Calculated properties

DFT-PBEsol gives TiPt3Si3Ge [Pm] (remark: doubtful: it includes the strain energy of another functional's geometry) a heat of formation of -0.6 eV per atom.